Calculated properties

Within PBE, Sc2TiSiO7 (Cm) (remark: doubtful: it includes the strain energy of another functional's geometry) is found to have a ΔH$_{mix}$ relative to Sc$_2$Si$_2$O$_7$ (C2/m) and Sc$_2$Ti$_2$O$_7$ (C2/m) of 6.177 meV/atom.